Computed values

Calculations on the gas-phase product complex Re(CH3CH(CH3)O)F5·HF from the protonolysis ReF6 + CH3CH(CH3)OH (in the doublet electronic state) with ωB97X-D3(BJ) yield an entropy at 298 K and 1 bar relative to the separated reactants of -149.6 J/(mol K), a total Hirshfeld charge on the first reactant's atoms of -0.34 e and a net spin population on the first reactant's atoms of 1.03.
Calculations on H2 adsorbed on Si-terminated IrSi(011) (axes b < a < c) precovered with 8.9 Cl per nm² (1.57 nm² cell) with rev-vdW-DF2 (remark: this method missed its lab check on clean surfaces; it binds differently on the clean surface) yield a change in adsorption energy from the clean surface (positive if weaker) of -0.06 eV.
With r²SCAN, we obtain for an extra tungsten atom in organosilicate glass (SiCOH) with one methyl group per three Si (charge state q = +2, lowest-energy site per supercell, averaged over supercells) (remark: this method missed its lab check; the glass is a bond-switching model) a distance from W to its nearest atom of 1.66 Å.
With rev-vdW-DF2//r2SCAN+rVV10, we obtain for a neutral Mg atom on In's site in clean InP(110) (1.47 nm² cell) (remark: r2SCAN+rVV10 missed its lab check) a segregation energy from the sixth atomic layer to the top atomic layer (negative if favourable) of 0.12 eV, a segregation energy from the sixth atomic layer to the second atomic layer (negative if favourable) of 0.06 eV, a segregation energy from the sixth atomic layer to the third atomic layer (negative if favourable) of 0.01 eV and a segregation energy from the sixth atomic layer to the fourth atomic layer (negative if favourable) of -0.01 eV.
With HSE06 ΔSCF on r2SCAN geometries, we obtain for the Cl–H complex (Cl_Se–H_i) in zinc-blende ZnSe (charge 0, atom: Cl with 4 Zn at 2.37 to 2.94 Å, part of the defect) (remark: such values missed their lab check, which had only other elements) a core-level Cl 2p binding-energy shift (relative to Cl on Se's site at charge +1) of -0.99 eV.
Calculations on the band of the O-H stretch of OH bonded to Si (one mode per cell) at the reacting site before the step O-SiMe3* + Al2Me6 → O-Al2Me5* + SiMe4 (earlier: SiMe3(NMe2) binds at O-H and loses NMe2 as HNMe2) on α-cristobalite SiO2(101) with 4.9 single silanols per nm² (1.6 nm² cell) with GGA-PBEsol (remark: not checked against measurements) yield an infrared intensity (per cell, field normal to the surface) of 1.7 km/mol.
With HSE, we obtain for As on the Al site (As_Al) in wurtzite AlN (space group P63mc) (net magnetization 0 μB (q = +2), 1 μB (q = +1)) (remark: one charge is never the lowest (negative U); such energies were too low in their lab check) a vertical emission energy if radiative (electron capture at charge +2) of 0.73 eV, a vertical photoionization energy (electron release from charge +1) of 3.52 eV, a vertical emission energy if radiative (hole capture at charge +1) of 2.07 eV and a vertical photoionization energy (hole release from charge +2) of 4.86 eV.
With PBE0-D3(BJ)/SMD//B3LYP-D4, we obtain for the aqueous oxidation of the Si-Si bond of SiF3-SiH3 (a cluster model of silicon) by H2O2 with F⁻ (3 further explicit waters, etchant at 1 mol/L, its parts already together, multistep oxidation) (remark: this method missed its lab check; no saddle was found, so a constrained structure stands in for it) a Gibbs energy of the first transition state relative to the separated reactants (Si-F forms, 25 °C) of 27.8 kJ/mol.
Calculations on an O atom (neighbours Zn at 1.86 Å (which has 3 O), Ga at 1.93 Å (4 O), Ga at 1.98 Å (5 O); 3.73 Å from the defect) at an O vacancy (charge +2; the missing O was bonded to 2 In and 1 Zn; nearest metals In at 2.5 Å, Zn at 2.6 Å, In at 2.7 Å, Ga at 3.3 Å and Ga at 3.6 Å) in amorphous InGaZnO4 with a low mass density of 4.75 g cm⁻³ with r2SCAN with half a core hole (remark: such values missed their lab check; a learned potential made the glass; the structure isn't a minimum in HSE06; includes a lasting rearrangement of the glass) yield a shift of the onset of the O K-edge absorption (relative to the same atom without the defect) of 0.49 eV and a shift of the centroid of the O K-edge absorption (relative to the same atom without the defect) of -0.06 eV.
Calculations on Ca-Nb co-doped wurtzite GaN with 8.33% Ca and 4.17% Nb on the cation sites (no applied stress, one SQS realization with cell contents Ga42Ca4Nb2N48) with r²SCAN (remark: not checked against measurements) yield an electromechanical coupling kt² of 2.7 %.
Calculations on an O vacancy with added H near the interface of SiO2 on relaxed Si0.25Ge0.75(001) (0.0 angstroms inside the SiO2 (amorphous) from interface 1) with TASK (remark: one site in one model; shallow levels aren't counted) yield a stable charge with the Fermi level at the VBM of Si0.25Ge0.75 of 1 e and a stable charge with the Fermi level at the CBM of Si0.25Ge0.75 of -1 e.
Calculations on a Ga atom (bonded to 4 O at 1.80 to 1.90 Å) in amorphous In-Ga-O with In:Ga = 1:5 (defect-free, melt-quenched sample 7) with r²SCAN (remark: such values missed their lab check; a learned potential made the glass) yield a quadrupole coupling C_Q of ⁷¹Ga of -19.1 MHz and a field-gradient asymmetry η of 0.74.
With r2SCAN ΔSCF on r2SCAN+rVV10 geometries, we obtain for a surface Ni atom (bonded to 6 Si, and to Nb of the adsorbate; 1.3 Å below the adsorbate-free surface's top heavy atom; one of 2 alike) beside reacted NbCl5 (split into Cl3Nb (on Ni and Si), Cl (on Si) and Cl (on Ni and Si)) on clean NiSi(010) (Pnma setting, b the shortest axis) (surface concentration Γ = 0.89 nm⁻²) (remark: its lab check passed, but had no case like this; the thin slab distorts; the surface is metastable, as it has a lower form; its calibration, in a metal, may not carry over; other products may be lower) a core-level Ni 2p3/2 binding energy (from the Fermi level, calibrated to one measured line) of 853.14 eV.
With r²SCAN, we obtain for Cr on Si's site in Ni3Si (space group Pm-3m) (remark: not checked against measurements) a solution energy (against bulk Cr and bulk Si) of 2.15 eV.
With r2SCAN+rVV10 with HSE06 band edges, we obtain for Fe on the Al site (Fe_Al) in Al2SbAs (space group P-4m2) (ordered alloy) (remark: such peaks were too low in GaN; this method missed its lab check on levels) an emission peak if radiative (hole capture at charge -1) of 0.80 eV.
With rev-vdW-DF2, we obtain for CHCC adsorbed on Ir(100) a net Bader charge on the adsorbate of -0.52 e, a work function change on adsorption (one adsorbate per 1.19 nm²) of -0.34 eV and a highest harmonic wavenumber of the adsorbate of 3142 cm-1.
With DD-PBE0 on HSE06 geometries, we obtain for Hf on Zr's site next to Nb on Zr's site in monoclinic ZrO2 (space group P21/c) (charge -1, spin 1, about C1 symmetry, nucleus: Zr with 7 O at 2.07 to 2.26 Å, 3.43 Å from the atom with the most spin) (remark: not checked against measurements) a quadrupole coupling eQVzz/h of ⁹¹Zr of -20.6 MHz.
Calculations on O2 at the β-Si3N4(0001) surface, 6.0 Si–H bonds and 6.0 NH per nm² (coverage 0.67 per nm², reacted: O2H (with H from the surface, on Si)) with HSE06-D3//r2SCAN+rVV10 (remark: not checked against measurements; other products may be lower) yield a reactive adsorption energy from the gas (negative if exothermic) of -2.43 eV.
Calculations on Mg on Hf's site next to Si on Hf's site in HfZrO4 (space group Pc) (polar orthorhombic phase, Hf and Zr in alternate (001) planes, charge -2, C1 symmetry, local vibrational mode: the highest of 3, mainly a stretch of O-Si) with PBEsol at r2SCAN's lattice (remark: its lab check passed, but had no case like this) yield a harmonic wavenumber of 971 cm-1.
With r²SCAN, we obtain for cleavage through a sheet of Ni on Rh sites in the (111) plane of Rh (space group Fm-3m) (4.0 Ni per nm² or 1 per 4 primitive cells of the plane, neutral cell, cut between atomic planes 2.19 Å apart) (remark: not checked against measurements; r2SCAN probably overstates the clean faces' magnetism) a relaxed work of separation (both faces together) of 4.45 J/m².
Calculations on the recoil ejection of Si from the surface of bare CoSi2(111), ending in a Si-Co-Si trilayer (kick along the outward normal to the Si atom, which has 3 Si-Si and 3 Si-Co bonds to the surface and is outermost, 1.10 nm² cell at 0 K, one trajectory after a recoil of 6.962 eV) with r2SCAN molecular dynamics yield a greatest force pulling the Si back of 2.83 eV/Å, a rise of the Si at the greatest force of 1.34 Å, an angle of its flight from the normal (as the Si comes clear) of 1 degrees, a kinetic energy of its lateral motion (as the Si comes clear) of 0.00 eV, a kinetic energy of the slab (as the Si comes clear) of 0.09 eV and a largest displacement in the slab (as the Si comes clear) of 0.37 Å.
With LDA, we obtain for Li-Si co-doped wurtzite AlN with 8.33% Li and 16.7% Si on the cation sites (stress-free, one Al36Si8Li4N48 SQS, homogeneous ferroelectric reversal along the path through the layered-hexagonal nonpolar reference) (remark: the same calculation in r2SCAN+rVV10 missed its lab check; real films switch at far lower fields) an intrinsic coercive field from the path's steepest slope (forward) of 30.7 MV/cm and an intrinsic coercive field from the path's steepest slope (backward) of 29.9 MV/cm.
With PBEsol on HSE06 geometries, we obtain for Mn on the La site (Mn_La) in hexagonal La2O3 (space group P-3m1) (-1 charge state, S = 5/2, near-C3v symmetry) a net spin on all the La atoms of 0.07 electrons, a net spin on all the Mn atoms of 4.48 electrons and a net spin on all the O atoms of 0.45 electrons.
Calculations on the La–Ta complex (La_Hf–Ta_Hf) in ferroelectric orthorhombic HfO2 (charge -1, spin 1/2, about C1 symmetry, nucleus: O with 1 Ta at 1.94 Å, 1 Hf at 2.05 Å and 1 La at 2.41 Å, 1.94 Å from the atom with the most spin) with DD-PBE0 on HSE06 geometries (remark: the electron may be partly the host's own) yield an isotropic ¹⁷O hyperfine coupling a of 2.83 MHz, an axial ¹⁷O hyperfine coupling b (A∥ = a + 2b) of -3.21 MHz, a quadrupole coupling eQVzz/h of ¹⁷O of -1.51 MHz and a net spin on the atom (in its Voronoi cell) of 0.037 electrons.
With r²SCAN, we obtain for an H atom (neighbours Ga at 1.59 Å (which has 4 O), Zn at 2.00 Å (2 O); nearest O at 2.38 and 2.50 Å) at an O vacancy holding one H (charge -1; as H on metal; the missing O was bonded to 1 In, 1 Ga and 1 Zn; nearest metals Zn at 1.5 Å, Ga at 1.8 Å, In at 2.0 Å, Ga at 2.7 Å and Zn at 3.5 Å) in a-In–Ga–Zn–O with cation ratio In:Ga:Zn = 2:1:1 (remark: such values missed their lab check, which had only other elements; a learned potential made the glass; the structure isn't a minimum in HSE06; it may ionize in a larger cell; metals trap two of the electrons, and in HSE06 such forms are almost never as stable as charge +1) a quadrupole coupling C_Q of ²H of 0.077 MHz and a field-gradient asymmetry η of 0.02.
Calculations on the dissociation of adsorbed HCHO into HCO* and H* on Ru(0001) bearing 1.3 1,5-cyclooctadiene per nm² (1.59 nm² cell, cod: 1,5-cyclooctadiene) with RPBE//rev-vdW-DF2 (remark: any barrier to entering the layer is left out) yield an energy of the transition state relative to the gas-phase reactant of -0.37 eV.
Calculations on vacancy-assisted Ti migration in Ta2C (space group P-3m1) (Ta-site substitutional–vacancy pair, vacancy also on the Ta site) with RPBE on r2SCAN geometries (remark: not checked against measurements; activation energies built on it missed their lab check) yield a migration barrier (within the (001) plane) of 3.26 eV, a upper bound on the migration barrier (in all three dimensions) of 5.71 eV and a top of the highest hop in which the guest moves (above the lowest guest-vacancy pair) of 2.47 eV.
With r²SCAN, we obtain for an O atom (bonded to 3 In; 2.70 Å from the defect) at an O vacancy (charge +2; the missing O was bonded to 3 In; nearest metals In at 2.3 Å, In at 2.4 Å, In at 2.4 Å, In at 3.2 Å and In at 3.5 Å) in amorphous In-Zn oxide (In:Zn = 5:1) (remark: such values missed their lab check; a learned potential made the glass) a quadrupole coupling C_Q of ¹⁷O of -2.84 MHz and a field-gradient asymmetry η of 0.63.
Calculations on the protolytic elimination of HBr from Ti(OH)Br3 + H2O to form Ti(OH)2Br2 in the gas phase with CCSD(T)//ωB97X-D3(BJ) (remark: the same calculation in ωB97M-V missed its lab check on transition metals' reaction enthalpies) yield a reaction enthalpy at 298 K of 18.8 kJ/mol.
With HSE06 on r2SCAN+rVV10 geometries, we obtain for polar orthorhombic (Pca21) Hf0.5Zr0.5O2 with Sr on 3.12% of the cation sites and compensating vacancies on 1.56% of the O sites ((001) film at -1% biaxial strain, one quasi-random Zr16Hf15SrO63 cell, uniform polarization reversal with oxygen crossing the cation planes, through Pbcm) (remark: not checked against measurements) a switching barrier of 168.4 meV per formula unit.
Calculations on interstitial O near the a-ZrO2/a-Al2O3 interface (depth 1.2 Å in a-Al2O3 from interface 2, q = 0: 1 Al, 1 O and 1 Zr neighbours, q = -2: 2 Al and 1 Zr neighbours) with HISS (remark: one site in one model; a metastable level in HSE06; the same calculation in HSE06 missed its lab check) yield a transition level above valence band of amorphous ZrO2 (0/-1) of 3.21 eV.
With DD-PBE0 on HSE06 geometries, we obtain for Al on Y's site in cubic Y2O3 (space group Ia-3) (charge +2, spin 1, on the Y site with 6 O at a mean 2.28 Å, about C2 symmetry, nucleus: Y with 6 O at 2.24 to 2.37 Å, 4.96 Å from the atom with the most spin, mean of 2 alike) (remark: the isotropic part lacks core polarization) an isotropic ⁸⁹Y hyperfine coupling a of -0.36 MHz and an axial ⁸⁹Y hyperfine coupling b (A∥ = a + 2b) of -0.30 MHz.